Computed values

CdHg$_{4}$Se$_{5}$ (I$\bar{4}$) was studied in HISS+SOC, where its calculated smallest direct gap equals 0.371 eV and its hole mass (harmonic mean over directions) equals 0.077 m_e. Within BEEF-vdW, Bi$_{4}$As$_{2}$Se$_{3}$S (Cm) is found to have a calculated smallest direct gap of 0.343 eV. Ca4AsSbO (I4mm) (+1.6% biaxial strain in the (100) plane, other dimensions held) was studied in GW (G₀W₀@PBE), where its calculated smallest direct gap equals 2.459 eV. TlTeH (P-1) (+0.8% biaxial strain in the (100) plane) was studied in HSE06, where its calculated smallest direct gap equals 0.752 eV. TeOF2 (Pca21) was studied in LDA, where its calculated smallest direct gap equals 3.372 eV. Within r2SCANh, RbMg$_{3}$ZnPAs$_{2}$ (Pmm2) is found to have a calculated smallest direct gap of 2.021 eV. Within HISS+SOC, Cd$_{2}$SnSiP$_{4}$ (I$\bar{4}$) (-1.2% biaxial strain in the (110) plane) is found to have a calculated smallest direct gap of 2.364 eV. Within HSE06, GaAl$_{3}$PSb$_{3}$ (Pm) is found to have a calculated smallest direct gap of 1.231 eV.